DFT results

At the r²SCAN+rVV10 level, Mg2Sn3Se8 in No. 198 shows a bulk modulus of 46 GPa. At the DFT (r2SCAN) level, Ba3SiO4 in No. 140 shows a net magnetic moment of 0.0 μB/atom. At the hybrid DFT (HSE06) level, NdHoSiO4Te in No. 57 (remark: 4f levels left out) shows a theoretical band gap of 2.8 eV. At the DFT (r2SCAN) level, half-Heusler ThNiSn shows a bulk modulus of 105 GPa.